Simulation summary

## ferric arsenate [No. 31]
r²SCAN+U results
m*_DOS (electrons): 21 m_0
effective density of states at the conduction band edge at 300 K: 2.5e+21 cm⁻³
spacing of the two lowest conduction bands in the spin channel of the CBM: 0.00 eV
mh*: 2.8 m_0
density of states effective mass of holes: 3.9 m_0
VB effective density of states at 300 K: 1.9e+20 cm⁻³

## Co2 Ge1 Pt2 Si1 [No. 99]
r²SCAN results
remark: metallic, and in good metals electrons carry most of the heat
ratio of bulk to shear moduli (K/G): 4.03
speed of sound (longitudinal): 4.64 km s⁻¹
shear wave velocity: 2.00 km s⁻¹
average sound velocity: 2.26 km s⁻¹
Debye temperature: 285 K
κph,min: 0.86 W m⁻¹ K⁻¹